Computed values

Task: estimate the r2SCAN+U result for Cu4O(PO4)2 in Pnma.
Answer: Cu 3d PDOS per atom integrated over occupied states 9.2, band center ε_3d − E_VBM of occupied Cu states -3.30 eV, P 3p PDOS per atom integrated over occupied states 1.0, band center ε_3p − E_VBM of occupied P states -5.63 eV, O 2p PDOS per atom integrated over occupied states 5.1 and band center ε_2p − E_VBM of occupied O states -3.39 eV

Q: What does r²SCAN give for FeSn2 in Fm-3m, No. 225?
A: The avg. Bader vol. (Fe) is 15.1 Å3 and the avg. Bader vol. (Sn) is 25.1 Å3.

Task: estimate the r²SCAN result for Y4Mg3Rh2 in P2/m, No. 10.
Answer: average Bader charge of Y 1.30 e, average Bader charge of Mg 0.02 e and average Bader charge of Rh -2.64 e

Task: estimate the r²SCAN result for Hf4AuC2Bi in P-6m2, No. 187.
Answer: Hf 5d PDOS per atom integrated over occupied states 3.0, occupied Hf 5d band center relative to the Fermi level -3.17 eV, Au 5d PDOS per atom integrated over occupied states 9.5, occupied Au 5d band center relative to the Fermi level -4.87 eV, C 2p PDOS per atom integrated over occupied states 3.3 and occupied C 2p band center relative to the Fermi level -3.80 eV

Q: What does HSE06 give for MgIn2SnBr6 in R3?
A: The computed Eg (direct) is 3.42 eV, the computed band gap with SOC is 3.28 eV and the computed smallest same-k valence-to-conduction gap with SOC is 3.36 eV.

Q: What does r²SCAN give for Rh2GaAl in P4/mmm, No. 123?
A: The interband contribution to ε2 at 0.5 eV is 11, the interband contribution to ε2 at 0.75 eV is 19, the interband contribution to ε2 at 1 eV is 20, the interband contribution to ε2 at 1.25 eV is 18, the interband contribution to ε2 at 1.5 eV is 15 and the interband contribution to ε2 at 2 eV is 14.

Task: estimate the r²SCAN result for Ta4Nb4Au in I4/mmm, No. 139.
Answer: 400–700 nm absorption cross section per volume of a sphere in water in the small-particle limit 13 μm²/μm³ and 700–1350 nm absorption cross section per volume of a sphere in water in the small-particle limit 3.7 μm²/μm³

Task: estimate the HSE06 result for CuPdBr6 in C2/m.
Answer: largest sphere-integrated Cu moment magnitude 0.56 Bohr magnetons

Q: What does r2SCAN+U give for La2CuCoO6 in P21/c, No. 14?
A: The formation energy relative to the convex hull is 2 meV/atom and the ρ is 7.06 g cm⁻³.

Task: estimate the r2SCAN+U result for LiFeWO4Cl in P21/m.
Answer: b-axis electron effective mass 2.6 m0 and electron effective mass along c 2.9 m0

Q: What does r2SCAN+rVV10 give for Tl3Th2PuTe6 in C2/m, No. 12?
A: The Js is 0.19 T and the spin polarization at EF is 77 %.

Q: What does r2SCAN+rVV10 give for C7H4Cl4FGaO in P21/m, No. 11?
A: The avg. Bader vol. (Ga) is 10.5 Å3, the avg. Bader vol. (H) is 6.0 Å3, the avg. Bader vol. (C) is 10.5 Å3, the avg. Bader vol. (O) is 15.2 Å3, the avg. Bader vol. (Cl) is 32.8 Å3 and the avg. Bader vol. (F) is 16.4 Å3.

Q: What does r²SCAN give for LaRuGa4 in Pmma, No. 51?
A: The second-order elastic constant C44 is 60.8 GPa, the second-order elastic constant C55 is 44.9 GPa and the second-order elastic constant C66 is 66.9 GPa.

Q: What does r²SCAN give for Mg3B7O13Br in F-43c, No. 219?
A: The conduction-band density-of-states effective mass is 0.57 m0, the effective density of states for electrons at T = 300 K is 1.1e+19 per cm³, the E_CB2 − E_CB1 is 0.98 eV, the effective mass of a hole (m*h) is 14 m0, the m*_DOS,h is 22 m0 and the NV (300 K) is 2.6e+21 per cm³.

Task: estimate the r²SCAN result for ZrTi3Bi2 in C2/m.
Answer: N(EF) 0.50 per eV per atom

Task: estimate the r²SCAN result for Ho2ReB6 in Pbam.
Answer: ρλ product along the least favorable axis 115 ×10⁻¹⁶ Ω m²